{"compound": "wurtzite GaN with Sc on 16.7% of the cation sites, with the dopants confined to every second basal plane", "system": "stress-free, Ga40Sc8N48 cell, single domain", "method": "r2SCAN+rVV10", "remark": "this method missed its lab check", "piezoelectric constant d33 [pm/V]": 4.9, "piezoelectric constant d31 [pm/V]": -2.2, "piezoelectric constant d15 [pm/V]": -3.8, "piezoelectric constant d33,f of a clamped film (along c) [pm/V]": 3.36}
{"compound": "polar o-HfO2 (Pca2_1) with a cation sublattice that is 6.25% W and 3.12% vacant, the vacancies compensating the W", "system": "at zero stress, single quasirandom Hf29W2O64 supercell without domain walls, tensor axes: 1 long axis, 3 along P (P = 0 in fluorite)", "method": "r²SCAN", "remark": "not checked against measurements", "piezoelectric constant d33 [pm/V]": -3.1, "piezoelectric constant d31 [pm/V]": -11.4, "piezoelectric constant d32 [pm/V]": -2.4, "piezoelectric constant d15 [pm/V]": -6.6, "piezoelectric constant d24 [pm/V]": 4.2, "piezoelectric constant d33,f of a clamped film (along c) [pm/V]": -5.89}